DFT results

1. Mg4IrPd3 [P4/mmm]: DFT (r2SCAN) ⟨q_Bader⟩(Mg) 1.59 e, ⟨q_Bader⟩(Ir) -2.18 e, ⟨q_Bader⟩(Pd) -1.40 e
2. Y3Al4Si2 [P-62m]: DFT (r2SCAN) ⟨q_Bader⟩(Y) 1.48 e, ⟨q_Bader⟩(Al) 0.06 e, ⟨q_Bader⟩(Si) -2.34 e
3. Mg5Ni3 [C2/c]: DFT (r2SCAN) ⟨q_Bader⟩(Mg) 1.47 e, ⟨q_Bader⟩(Ni) -2.45 e
4. CrPd2Pt8 [C2/m]: DFT (r2SCAN) ⟨q_Bader⟩(Cr) 1.23 e, ⟨q_Bader⟩(Pd) 0.12 e, ⟨q_Bader⟩(Pt) -0.18 e